Simulation summary

With HSE, we obtain for the (11-20) facet of CaScSe2 (R-3m) (d_slab = 7.9 Å) (remark: doubtful: it includes the strain energy of another functional's geometry) a surface energy of 0.9 J/m². With GGA-PBEsol, we obtain for the (001) facet of YRe4Si2 (P42/mnm) (d_slab = 10.3 Å) a surface energy of 3.0 J/m². With HSE, we obtain for the (110) facet of Ta2Nb2Ru (I4/mmm) (d_slab = 6.8 Å) (remark: doubtful: it includes the strain energy of another functional's geometry) a surface energy of 2.7 J/m². Calculations on the (001) facet of HgP2 (P43212) (d_slab = 4.9 Å) with r²SCAN+SOC (remark: doubtful: it includes the strain energy of another functional's geometry) yield a surface energy of 0.4 J/m². With r²SCAN, we obtain for the (010) surface of HfTiN2 (Pmmn) (4.4 Å film) a surface energy of 1.6 J/m². Calculations on the (001) facet of TlCdBr3 (Pnma) (d_slab = 15.2 Å) with SG4 (remark: doubtful: it includes the strain energy of another functional's geometry) yield a surface energy of 0.0 J/m². Calculations on the (10-10) facet of Ga3N2P (P31m) (d_slab = 10.2 Å) with HSE yield a surface energy of 0.5 J/m². With PET-MAD-S 1.6 (machine-learned potential), we obtain for the (001) facet of RbTlAu2I4 (I222) (d_slab = 8.7 Å) a surface energy of 0.1 J/m². Calculations on the (100) surface of ZnIn5Ga4 (C2/m) (8.4 Å film) with PET-OMat-S (machine-learned potential) yield a surface energy of 0.3 J/m². Calculations on the (010) facet of ZrAuGa (Pnma) (d_slab = 8.0 Å) with HSE (remark: doubtful: it includes the strain energy of another functional's geometry) yield a surface energy of 1.9 J/m². With HSE, we obtain for the (001) surface of Sr2SnS3 (C2/c) (15.9 Å film) a surface energy of 0.4 J/m². Calculations on the (10-10) facet of Sc2HfB6 (P6/mmm) (d_slab = 18.8 Å) with MACE-MPA-0 (machine-learned potential) yield a surface energy of 2.7 J/m².